DFT (PBEsol) run on MnPd2Pt (#123) finished: mean density of states in a window of roughly ±0.2 eV centred on EF = 1.035 states/eV per atom, spin polarization near the Fermi level = 18.09 %, Voigt–Reuss–Hill shear modulus = 81.03 GPa, E_Hill = 214.6 GPa, C11 = 267.0 GPa, C12 = 161.3 GPa
DFT (PBEsol) run on Mo3Co3Cu (R3m), at 12 GPa finished: mean density of states in a window of roughly ±0.2 eV centred on EF = 1.062 states/eV per atom, spin polarization near the Fermi level = -1.45 %, largest local spin magnetic moment μ_spin = 0.706 Bohr magnetons
HSE06 hybrid DFT run on Pt8TaV (#65) (remark: doubtful: the k-mesh, or the interpolation on it, may be too coarse) finished: mean density of states in a window of roughly ±0.2 eV centred on EF = 0.641 states/eV per atom
SCAN+rVV10 run on MoTa4Zr (#38), biaxially strained by +3% in the (010) plane, cell otherwise fixed finished: mean density of states in a window of roughly ±0.2 eV centred on EF = 1.326 states/eV per atom
WC run on AgAlCuNi (#47) finished: mean density of states in a window of roughly ±0.2 eV centred on EF = 0.421 states/eV per atom, mean carrier speed at the Fermi energy = 6.065 10⁵ m/s
DFT (PBEsol) run on LaMnIn5 (P4/mmm), +1% biaxial strain in the (100) plane finished: mean density of states in a window of roughly ±0.2 eV centred on EF = 0.628 states/eV per atom, spin polarization near the Fermi level = -28.51 %, largest local spin magnetic moment μ_spin = 2.883 Bohr magnetons, E(ε) − E(0) = 1.508 meV per atom, average in-plane stress (tensile positive) = 1.270 GPa
DFT-LDA run on Al3GaS4Te2 (#8) finished: mean density of states in a window of roughly ±0.2 eV centred on EF = 0.066 states/eV per atom
HSE06 hybrid DFT run on CaCo2Si2 (#139) finished: mean density of states in a window of roughly ±0.2 eV centred on EF = 0.220 states/eV per atom, Voigt–Reuss–Hill shear modulus = 95.58 GPa, E_Hill = 226.5 GPa, C11 = 278.3 GPa, C12 = 61.08 GPa, C13 = 64.24 GPa
GAM run on La2Mn3ZnSi4 (P-4m2), no spin finished: mean density of states in a window of roughly ±0.2 eV centred on EF = 1.217 states/eV per atom
DFT-LDA run on KNbSe3 (Pm-3m) finished: mean density of states in a window of roughly ±0.2 eV centred on EF = 0.478 states/eV per atom
r2SCAN meta-GGA run on AgCu3S2 (#166), same cell size and shape as NaCu3S2 finished: mean density of states in a window of roughly ±0.2 eV centred on EF = 0.073 states/eV per atom
DFT-LDA run on Zr4AgC2Bi (P-6m2) finished: mean density of states in a window of roughly ±0.2 eV centred on EF = 0.607 states/eV per atom